{"compound": "amorphous InGaZnO4 with a low mass density of 4.75 g cm⁻³", "system": "O atom (bonded to 1 Ga and 1 Zn; to 1 In, 1 Ga and 1 Zn without the defect; 1.48 Å from the defect) at interstitial H (charge +1; as a hydroxyl; nearest metals Zn at 2.5 Å, In at 2.6 Å, Ga at 2.6 Å, Zn at 2.6 Å and Zn at 2.8 Å)", "method": "LAK on r²SCAN geometries", "remark": "such values missed their lab check; a learned potential made the glass; includes a lasting rearrangement of the glass", "quadrupole coupling C_Q of ¹⁷O [MHz]": -4.15}